Calculated properties

Formula; Space group; System; Method; Remark; E_f [eV]
tetragonal ordered In0.5Al0.5N; I-42d, no. 122; neutral missing N atom (VN), 32 atoms per supercell, pure elements as reference; r2SCAN+D4; doubtful: it includes the strain energy of another functional's geometry; 3.75
rhombohedral antimony; R-3m, no. 166; neutral N in an interstitial position (N_i), 32 atoms per supercell, pure elements as reference; SevenNet-l3i5 (machine-learned potential); -; 1.92
KBi2; Fd-3m; neutral Bi vacancy, 24-atom cell, Bi-rich; MACE-MPA-0 (machine-learned potential); -; 0.33
YGaAl2N4; P-42m; neutral Ga-on-Al antisite, 32-atom cell, from the pure elements; SevenNet-0 (machine-learned potential); -; 1.70
tetragonal ordered Hf0.25Zr0.75O2; I-42m, no. 121; neutral Hf on the Zr site (HfZr) (site 2 of 2), 24 atoms per supercell, pure elements as reference; DFT-PBEsol; doubtful; 0.02
rhombohedral chromium(III) chloride; -; neutral missing Cr atom (VCr), 32-atom simulation cell, Cr-rich chemical potentials; rVV10; -; 5.28
AlCu; R-3m; neutral Al vacancy, 32-atom cell, Al-rich; DFT-PBE; -; 1.12
orthorhombic Al3PAs2; Imm2, no. 44; neutral P self-interstitial (P_i), 54 atoms per supercell, pure elements as reference; DFT-PBEsol; doubtful; 2.96
trigonal Ga2InAs3; P3m1, no. 156; neutral As on the Ga site (AsGa) (site 2 of 2), 24 atoms per supercell, pure elements as reference; DFT-PBE; doubtful; 1.65
gallium germanium telluride; -; neutral missing Ga atom (VGa) in a sheet, 24 atoms per supercell, pure elements as reference; DFT-PBEsol; -; 1.79
trigonal WTaC; P3m1, no. 156; neutral missing Ta atom (VTa), 27 atoms per supercell, pure elements as reference; WC; doubtful: it includes the strain energy of another functional's geometry; 4.60
B1 hafnium nitride; -; neutral N self-interstitial (N_i), 32-atom simulation cell, Hf-rich chemical potentials; MACE-MPA-0 (machine-learned potential); -; 6.43
β-cristobalite silica; I-42d, no. 122; neutral missing O atom (VO), 24-atom simulation cell, O-rich chemical potentials; MACE-MPA-0+D3(BJ) (machine-learned potential); -; 5.68
rhombohedral Ni3Co3FeMn; R-3m, no. 166; neutral Fe on the Mn site (FeMn), 32 atoms per supercell, pure elements as reference; SevenNet-0 (machine-learned potential); -; 0.01
rock-salt zinc oxide; Fm-3m, no. 225; neutral missing O atom (VO), 32-atom simulation cell, Zn-rich chemical potentials; WC; doubtful: it includes the strain energy of another functional's geometry; 1.59
hexagonal graphite (carbon); -; neutral vacancy (VC) (site 2 of 2), 48 atoms per supercell, pure elements as reference; AIREBO (force field); doubtful: it includes the strain energy of another functional's geometry; 7.91